## Al2GaN3 [Cmc21], neutral N on the Al site (N_Al) (site 2 of 2), supercell size: 24 atoms
LDA results
remark: doubtful
net spin moment of the cell: 0.165 μB
largest spin moment on one atom: 0.074 μB

## 3C-silicon carbide, B atom occupying a C lattice site (B_C), site fraction 1/16
LDA results
remark: doubtful
net spin moment of the cell: 0.262 μB
largest spin moment on one atom: 0.046 μB